When the reaction SiMe3(NMe2) → C5H14NSi* + H* (by C-H scission, on the surface's metal atoms; SiMe3(NMe2) = (dimethylamino)trimethylsilane) on Ru(0001), with a quarter layer of O in hcp hollows (2×2) (1.01 nm² cell, gas at 10 Pa) is calculated with transition-state theory on rev-vdW-DF2//r2SCAN+rVV10 (remark: this method missed its lab check on sticking probabilities), the Ea(from adsorbed state, 250 °C) in the Arrhenius rate law is 0.26 eV, the lg(k/s⁻¹) for the reaction starting from the adsorbed state, 250 °C is 11.4, the lg(k_rev/s⁻¹), T = 250 °C is 12.3 and the base-10 logarithm of the reactive sticking coefficient, 250 °C is -0.1. We ran transition-state theory on optB88-vdW//r2SCAN+rVV10 on the reaction [O]* + MoCl5 → Cl* + [O]MoCl4 at a full inhibitor layer of butanoic acid (bound by nPrCOOH → C4H7O* + O* + ½ H2; 4.0 per nm²) on clean tungsten (110) surface (1.48 nm² surface unit cell, gas-phase pressure of 10 Pa) (remark: not checked against measurements; an unconfirmed saddle; with estimated vibrations) and found that its Ea(from adsorbed state, 400 °C) in the Arrhenius rate law is 0.14 eV, its lg(k/s⁻¹) for the reaction starting from the adsorbed state, 400 °C is 12.1 and its base-10 logarithm of the reactive sticking coefficient, 400 °C is -5.4.